{"formula": "MoSnTi2", "sg": "Ama2", "xc": "PBEsol", "elastic Debye temperature [K]": 292.9}
{"formula": "NSnTi2", "sg": "R-3m", "xc": "PET-OMAD-S (machine-learned potential)", "shear modulus (Hill average) [GPa]": 39.50, "Young's modulus (Hill average) [GPa]": 108.2, "elastic constant C11 [GPa]": 201.6, "elastic constant C12 [GPa]": 92.32, "elastic constant C13 [GPa]": 111.5, "elastic constant C33 [GPa]": 215.9}
{"formula": "L12 CrPt3", "sg": "Pm-3m", "case": "+1.5% biaxial strain in the (001) plane, other dimensions held", "xc": "BEEF-vdW", "lowest optical phonon at the zone centre (negative if imaginary) [cm⁻¹]": 102.7}
{"formula": "Au2BeBrI3", "sg": "Cm", "xc": "r²SCAN", "remark": "doubtful: this method may have relaxed the cell to another structure than the given one", "mean electron effective mass [m_e]": 0.38}
{"formula": "ordered Ga0.5Al0.5P0.75Sb0.25", "sg": "C2", "xc": "PET-OMAD-S (machine-learned potential)", "volume [Å³/atom]": 22.1}
{"formula": "Al2As3CdGeSb", "sg": "Cm", "xc": "LDA", "remark": "doubtful", "mean electron effective mass [m_e]": 0.07}
{"formula": "NbO8YZr2", "sg": "I-4", "xc": "PBEsol", "volume [Å³/atom]": 11.5}
{"formula": "Pb4SnTe5", "sg": "R-3m", "case": "-3% biaxial strain in the (0001) plane", "xc": "r²SCAN", "remark": "without LO-TO splitting", "highest zone-center phonon frequency [cm-1]": 135}